Computed values

[r²SCAN+U] NiGeO2 (P21) (remark: not an altermagnet): degree of spin polarisation of a current flowing in the best direction = 0.00 %, maximum altermagnetic spin splitting = 0.00 eV, average altermagnetic spin splitting = 0.000 eV
[r²SCAN] V4SiTe4S4 (F-43m) (remark: not an altermagnet, but too close in energy to one to be ranked): degree of spin polarisation of a current flowing in the best direction = 0.00 %, maximum altermagnetic spin splitting = 0.00 eV, average altermagnetic spin splitting = 0.000 eV
[r²SCAN] YMnSi (P4/nmm) (remark: not an altermagnet): degree of spin polarisation of a current flowing in the best direction = 0.00 %, maximum altermagnetic spin splitting = 0.00 eV, average altermagnetic spin splitting = 0.000 eV
[r²SCAN] MnNi7 (Fm-3m) (remark: not an altermagnet): degree of spin polarisation of a current flowing in the best direction = 0.00 %, maximum altermagnetic spin splitting = 0.00 eV, average altermagnetic spin splitting = 0.000 eV
[r²SCAN] TiCo6Ge6 (P6/mmm) (remark: not an altermagnet): degree of spin polarisation of a current flowing in the best direction = 0.00 %, maximum altermagnetic spin splitting = 0.00 eV, average altermagnetic spin splitting = 0.000 eV
[r²SCAN+U] Rb2Cu9CdV6O26 (Pm) (remark: not an altermagnet): degree of spin polarisation of a current flowing in the best direction = 0.00 %, maximum altermagnetic spin splitting = 0.00 eV, average altermagnetic spin splitting = 0.000 eV
[r²SCAN] Mn3CoSi4 (R3) (remark: not an altermagnet): degree of spin polarisation of a current flowing in the best direction = 0.00 %, maximum altermagnetic spin splitting = 0.00 eV, average altermagnetic spin splitting = 0.000 eV
[r²SCAN] pyrochlore Ho2V2O7 (remark: not an altermagnet): degree of spin polarisation of a current flowing in the best direction = 0.00 %, maximum altermagnetic spin splitting = 0.00 eV, average altermagnetic spin splitting = 0.000 eV
[r²SCAN+U] V2WO8 (Cm) (remark: not an altermagnet): degree of spin polarisation of a current flowing in the best direction = 0.00 %, maximum altermagnetic spin splitting = 0.00 eV, average altermagnetic spin splitting = 0.000 eV
[r²SCAN+U] Cu6CrO8 (Fm-3m) (remark: not an altermagnet): degree of spin polarisation of a current flowing in the best direction = 0.00 %, maximum altermagnetic spin splitting = 0.00 eV, average altermagnetic spin splitting = 0.000 eV
[r²SCAN+U] sigma-Ni2P2O7 (P21/c) (remark: not an altermagnet): degree of spin polarisation of a current flowing in the best direction = 0.00 %, maximum altermagnetic spin splitting = 0.00 eV, average altermagnetic spin splitting = 0.000 eV
[r²SCAN] Ni2SiO4 (Fd-3m) (remark: not an altermagnet): degree of spin polarisation of a current flowing in the best direction = 0.00 %, maximum altermagnetic spin splitting = 0.00 eV, average altermagnetic spin splitting = 0.000 eV
[r²SCAN+U] FeTiO3 (P-1) (remark: not an altermagnet): degree of spin polarisation of a current flowing in the best direction = 0.00 %, maximum altermagnetic spin splitting = 0.00 eV, average altermagnetic spin splitting = 0.000 eV
[r²SCAN+U] K2Cu9CdV6O26 (Pm) (remark: not an altermagnet): degree of spin polarisation of a current flowing in the best direction = 0.00 %, maximum altermagnetic spin splitting = 0.00 eV, average altermagnetic spin splitting = 0.000 eV
[r²SCAN+U] Ce2AlVO6 (P21/c) (remark: not an altermagnet): degree of spin polarisation of a current flowing in the best direction = 0.00 %, maximum altermagnetic spin splitting = 0.00 eV, average altermagnetic spin splitting = 0.000 eV
[r²SCAN] Sr2La2MgMnO8 (Pmm2) (remark: not an altermagnet): degree of spin polarisation of a current flowing in the best direction = 0.00 %, maximum altermagnetic spin splitting = 0.00 eV, average altermagnetic spin splitting = 0.000 eV